C14H26NiO6 (P-1) was studied in r²SCAN+rVV10, where its avg. Bader charge (Ni) equals 1.38 e, its avg. Bader charge (H) equals 0.08 e, its avg. Bader charge (C) equals 0.28 e and its avg. Bader charge (O) equals -1.20 e.
C-type VP3O9 was studied in r²SCAN+U, where its avg. Bader charge (V) equals 2.11 e, its avg. Bader charge (P) equals 3.91 e and its avg. Bader charge (O) equals -1.54 e.
Within r²SCAN, GaCr4S8 (F-43m, #216) is found to have an avg. Bader charge (Ga) of 1.33 e, an avg. Bader charge (Cr) of 1.41 e and an avg. Bader charge (S) of -0.87 e.
RbCaF3 (Pm-3m, #221) was studied in r²SCAN, where its avg. Bader charge (Rb) equals 0.90 e, its avg. Bader charge (Ca) equals 1.66 e and its avg. Bader charge (F) equals -0.85 e.